Calculated properties

We ran r²SCAN on r²SCAN+rVV10 geometries on a surface Si atom (bonded to Si and 4 Ti, and to Ta of the adsorbate; 0.1 Å below the adsorbate-free surface's top heavy atom; one of 2 alike) beside reacted TaCl5 (split into Cl4Ta (on Si and Ti) and Cl (on Ti)) on bare C54-TiSi2(001) (coverage 0.64 per nm²) (remark: the thin slab distorts; the surface is metastable, as it has a lower form; other products may be lower) and found that its Bader charge of Si (ground state) is -0.47 e and its Bader charge of Si (with the core hole, counting its charge) is -1.10 e. We ran r2SCAN meta-GGA on H at an interstitial site paired with F at the O position in alpha-quartz SiO₂ (charge 0) and found that its Bader charge of Si (one atom 3.4 Å from the defect's centre) is 3.24 e, its Bader charge of O (one atom 3.4 Å from the defect's centre) is -1.62 e, its Bader charge of O (one atom 3.5 Å from the defect's centre) is -1.61 e, its Bader charge of O (mean over 2 atoms 3.7 Å from the defect's centre) is -1.62 e, its Bader charge of O (one atom 4.0 Å from the defect's centre) is -1.62 e and its Bader charge of Si (one atom 4.3 Å from the defect's centre) is 3.23 e. When antisite Si on the N sublattice paired with Al at the Si position in β-Si₃N₄ (space group P6₃/m) (charge +2, on the N site with 3 Si at 1.73 Å, atom: Si with 2 N at 1.92 to 1.98 Å and 2 Si at 2.25 to 2.33 Å, part of the defect) is calculated with r2SCAN meta-GGA, the Bader charge of Si (ground state) is 0.65 e and the change in the Bader charge of Si (from the perfect crystal) is -2.43 e. When a Si atom (in ClH2Si; bonded to 2 H and Cl, and to 3 Cu of the surface) of the adsorbed product of the step SiH2Cl2 → SiH2Cl* + Cl* on Cu(111) (clean surface) (coverage 1.14 per nm²) is calculated with r²SCAN on r²SCAN+rVV10 geometries (remark: the product may have lower forms), the Bader charge of Si (ground state) is 1.84 e, the Bader charge of Si (with the core hole, counting its charge) is 0.92 e and the adsorbate's gain of Bader electrons with the core hole (which overstates the charge transfer) is 1.04. When a surface Si atom (bonded to 3 Si, and to Hf of the adsorbate; 0.1 Å above the adsorbate-free surface's top heavy atom) beside the adsorbed product of the step Si-H* + HfCl4 → Si-HfCl3* + HCl on Si(110) slab with every first-layer Si singly terminated by H (coverage 0.80 per nm²) is calculated with r²SCAN on r²SCAN+rVV10 geometries (remark: the product may have lower forms), the Bader charge of Si (ground state) is -0.31 e and the Bader charge of Si (with the core hole, counting its charge) is -1.50 e. We ran r2SCAN meta-GGA on an additional silicon atom in the amorphous Ta₅₀C₂₅N₂₅ matrix (relaxed from the largest voids, mean over sites) (remark: a learned potential made the glass) and found that its Bader charge of Si (at the easiest hop's saddle) is 0.40 e, its Bader volume of Si (at the easiest hop's saddle) is 13.7 Å³, its magnetic moment of Si (at the easiest hop's saddle) is 0.0 μB and its distance from Si to its nearest atom (at the easiest hop's saddle) is 1.84 Å. We ran r²SCAN on r²SCAN+rVV10 geometries on a Si atom (bonded to N and 3 C) of intact adsorbed SiMe3(NEt2) on Mo(110) (clean surface) (coverage 0.89 per nm²) and found that its Bader charge of Si (ground state) is 2.83 e. When a surface Si atom (bonded to 3 C, and to O of the adsorbate; level with the adsorbate-free surface's top heavy atom; one of 2 alike) beside reacted O3 (split into OH (with H from the slab, on Si) and HO2 (with H from the slab, on Si)) on (0001) face of SiC (4H polytype) in which every outermost silicon atom carries one hydrogen atom (coverage 1.02 per nm²) is calculated with r²SCAN on r²SCAN+rVV10 geometries (remark: other products may be lower), the Bader charge of Si (ground state) is 2.89 e, the Bader charge of Si (with the core hole, counting its charge) is 2.14 e and the range of the initial-state Si 2p3/2 shifts over the like atoms (highest less lowest) is 0.28 eV.